Simulation summary

crystal & symmetry & theory & reflectance at 450 nm [%] & reflectance at 550 nm [%] & reflectance at 633 nm [%] & reflectance at 650 nm [%] \\
\hline
A15 niobium-tin & Pm-3n & r2SCAN meta-GGA & 54 & 54 & 58 & 58 \\
Mg2Pd2Au7 & Immm & r2SCAN meta-GGA & 54 & 56 & 62 & 63 \\
Sc3RhGa5 & Amm2 & r2SCAN meta-GGA & 51 & 52 & 53 & 53 \\
NbV2Si6 & C222 & r2SCAN meta-GGA & 47 & 51 & 51 & 51 \\
FePd3 & Imm2 & r2SCAN meta-GGA & 62 & 63 & 66 & 66 \\
Zr3IrAu2Zn3 & P-62m & r2SCAN meta-GGA & 50 & 51 & 48 & 47 \\
Sr2Pd6AuSb & C2/m & r2SCAN meta-GGA & 52 & 56 & 56 & 56 \\
Ca5In6 & Immm & r2SCAN meta-GGA & 56 & 55 & 65 & 67 \\
La3Pd7Au2 & R-3m & r2SCAN meta-GGA & 53 & 54 & 55 & 55 \\
Nb3Ir2In3 & P-62m & r2SCAN meta-GGA & 51 & 55 & 54 & 55 \\
Mg4Bi3 & I-43d & r2SCAN+rVV10 & 55 & 52 & 54 & 54 \\
Cu2PdSiTe4 & I-42m & r2SCAN+rVV10 & 28 & 24 & 27 & 29 \\
La2Ni4Sn3Sb & P-4m2 & r2SCAN meta-GGA & 38 & 45 & 49 & 49 \\
YZrRu & P-62m & r2SCAN meta-GGA & 53 & 55 & 53 & 52 \\
Ti2Ni4Ga3 & C2/m & r2SCAN meta-GGA & 53 & 50 & 49 & 48 \\
LaRhAu & Pmma & r2SCAN meta-GGA & 50 & 57 & 52 & 52 \\
Hf3Ir7Si4 & C2/m & r2SCAN meta-GGA & 47 & 49 & 49 & 49 \\
Sr2Pt3AgGe4 & P-4m2 & r2SCAN meta-GGA & 46 & 59 & 66 & 67 \\
Hf3NiAu2Zn3 & P-62m & r2SCAN meta-GGA & 56 & 56 & 56 & 56 \\
colusite Cu13Ge3WS16 & - & r2SCAN meta-GGA & 26 & 36 & 32 & 32 \\
ScCuAg & P4/mmm & r2SCAN meta-GGA & 45 & 49 & 45 & 45 \\
praseodymium diphosphide & P2_1/c & r2SCAN meta-GGA & 41 & 40 & 42 & 42 \\
Hf2NbZn & P4/mmm & r2SCAN meta-GGA & 57 & 56 & 56 & 57 \\
Tb2MgPd2 & P4/mbm & r2SCAN meta-GGA & 47 & 54 & 56 & 58 \\
Ti6Bi2As & P-62m & r2SCAN meta-GGA & 46 & 47 & 56 & 57 \\
Sr2Ca2Zn3Si5 & P-6m2 & r2SCAN meta-GGA & 42 & 47 & 47 & 47 \\
SrPt2Ga2 & P4/nmm & r2SCAN meta-GGA & 56 & 61 & 63 & 63 \\
ordered SrIn2.5Al1.5 & P-4m2 & r2SCAN meta-GGA & 69 & 59 & 61 & 61 \\
Sr2Ni4BiSb3 & P-4m2 & r2SCAN meta-GGA & 31 & 35 & 47 & 49 \\
LaZr8 & I4/mmm & r2SCAN meta-GGA & 57 & 60 & 63 & 64 \\
SrGa3Sn & Imm2 & r2SCAN meta-GGA & 63 & 59 & 58 & 58 \\
Sc4PtCu2Ag & R-3m & r2SCAN meta-GGA & 27 & 39 & 54 & 56 \\